First-principles data

Compound; Space group; Functional; Result
Mg1 Ni5 P2; Immm, orthorhombic; SevenNet-0 (machine-learned potential); "G_VRH 42.04 GPa; Young's modulus E in the Hill approximation 115.8 GPa; ν (Hill average) 0.377; aggregate compressional wave velocity VP 5.776 km s⁻¹; speed of sound (shear waves, polycrystal) 2.565 km s⁻¹; θD from the mean sound velocity 373.0 K"
In2Ga6AsP3Sb4; Fmm2; PET-OMat-S (machine-learned potential); "G_VRH 30.80 GPa; Young's modulus E in the Hill approximation 77.15 GPa; highest Gamma-point phonon wavenumber of the calculated cell 307.2 cm-1; mixing enthalpy with respect to P4̄m2 InGa₃P₂Sb₂ and P4̄m2 InGa₃As₂Sb₂ 0.558 meV per atom; ν (Hill average) 0.253; Vickers hardness HV from an empirical formula 4.650 GPa"
Co6 Fe2 Sc5 Zr3; C2, monoclinic; MACE-MPA-0 (machine-learned potential); "G_VRH 53.96 GPa; Young's modulus E in the Hill approximation 141.2 GPa; highest Gamma-point phonon wavenumber of the calculated cell 236.8 cm-1; mixing enthalpy with respect to I4/mmm Sc₄FeCo₃ and I4/mmm Zr₄FeCo₃ -30.19 meV per atom; ν (Hill average) 0.309; aggregate compressional wave velocity VP 5.514 km s⁻¹"
Al1 Pt5; C2/m, monoclinic; SevenNet-l3i5 (machine-learned potential); "G_VRH 50.50 GPa; Young's modulus E in the Hill approximation 141.3 GPa; ν (Hill average) 0.399; aggregate compressional wave velocity VP 4.072 km s⁻¹; speed of sound (shear waves, polycrystal) 1.671 km s⁻¹; θD from the mean sound velocity 226.6 K"
C1 Ge5 Si4 Sn2; R3, rhombohedral; PET-OMat-S (machine-learned potential); "G_VRH 41.16 GPa; Young's modulus E in the Hill approximation 102.8 GPa; C11 119.9 GPa; C12 40.37 GPa; C13 36.64 GPa; C33 148.8 GPa"
Au2 Nb1 Zn3; P4/mmm, tetragonal; MACE-MPA-0 (machine-learned potential); "G_VRH 36.62 GPa; Young's modulus E in the Hill approximation 100.3 GPa; C11 181.6 GPa; C12 105.2 GPa; C13 109.8 GPa; C33 147.4 GPa"
Nb2 Si2 W1; P4/mbm, tetragonal; MACE-MPA-0 (machine-learned potential); "G_VRH 115.0 GPa; Young's modulus E in the Hill approximation 297.7 GPa; C11 404.3 GPa; C12 189.0 GPa; C13 181.4 GPa; C33 288.5 GPa"
Ba1 Si1 Sr1; Pnma, orthorhombic; MACE-MPA-0 (machine-learned potential); "G_VRH 13.97 GPa; Young's modulus E in the Hill approximation 36.43 GPa; ν (Hill average) 0.304; aggregate compressional wave velocity VP 3.544 km s⁻¹; speed of sound (shear waves, polycrystal) 1.881 km s⁻¹; θD from the mean sound velocity 190.5 K"
Au1 Ni1 Sn2; Pmmn, orthorhombic; SevenNet-l3i5 (machine-learned potential); "G_VRH 13.39 GPa; Young's modulus E in the Hill approximation 38.09 GPa; ν (Hill average) 0.422; aggregate compressional wave velocity VP 3.172 km s⁻¹; speed of sound (shear waves, polycrystal) 1.164 km s⁻¹; θD from the mean sound velocity 143.3 K"
B1 In4 N1 P4; Cm, monoclinic; PET-MAD-S 1.6 (machine-learned potential); "G_VRH 30.10 GPa; Young's modulus E in the Hill approximation 80.37 GPa; highest Gamma-point phonon wavenumber of the calculated cell 893.5 cm-1; ν (Hill average) 0.335; aggregate compressional wave velocity VP 4.933 km s⁻¹; speed of sound (shear waves, polycrystal) 2.457 km s⁻¹"
Co1 Ga6 Ni2; P3̄m1, trigonal; MACE-MPA-0 (machine-learned potential); "G_VRH 32.90 GPa; Young's modulus E in the Hill approximation 88.64 GPa; C11 143.0 GPa; C12 74.31 GPa; C13 71.15 GPa; C33 150.8 GPa"
Ag5 In1; R32, rhombohedral; SevenNet-l3i5 (machine-learned potential); "G_VRH 13.24 GPa; Young's modulus E in the Hill approximation 37.71 GPa; C11 102.2 GPa; C12 76.10 GPa; C13 72.12 GPa; C33 101.2 GPa"
Ga1 Hg1 I1 Te1; P3m1, trigonal; r²SCAN+D3(BJ); "G_VRH 12.39 GPa; Young's modulus E in the Hill approximation 31.22 GPa; C11 55.70 GPa; C12 15.01 GPa; C13 9.88 GPa; C33 27.27 GPa"
Ta3V8Au; P3m1; SevenNet-0 (machine-learned potential); "G_VRH 42.44 GPa; Young's modulus E in the Hill approximation 118.6 GPa; C11 247.2 GPa; C12 161.4 GPa; C13 163.7 GPa; C33 262.7 GPa"
Be1 Cd3 Hg1 S5; P1, triclinic; SevenNet-0 (machine-learned potential); "G_VRH 19.01 GPa; Young's modulus E in the Hill approximation 51.17 GPa; highest Gamma-point phonon wavenumber of the calculated cell 471.1 cm-1; mixing enthalpy with respect to I4̄ BeCd₄S₅ and I4̄ BeHg₄S₅ 4.672 meV per atom; ν (Hill average) 0.346; aggregate compressional wave velocity VP 4.012 km s⁻¹"
ordered ZnTe₀.₂₅S₀.₂₅Se₀.₅; Pm, monoclinic; PET-OMat-S (machine-learned potential); "G_VRH 25.49 GPa; Young's modulus E in the Hill approximation 65.95 GPa; highest Gamma-point phonon wavenumber of the calculated cell 270.2 cm-1; ν (Hill average) 0.294; aggregate compressional wave velocity VP 4.188 km s⁻¹; speed of sound (shear waves, polycrystal) 2.264 km s⁻¹"